| formula | space group | system | theory | calculated smallest direct gap [eV] |
|---|---|---|---|---|
| MgZnGaAl3O8 | R3m | +1.6% biaxial strain in the (0001) plane, other dimensions held | HSE06@PBE | 5.543 |
| Sc3AlB2N6 | Cm, No. 8 | constrained to the Ga3AlB2N6 lattice | LDA | 1.442 |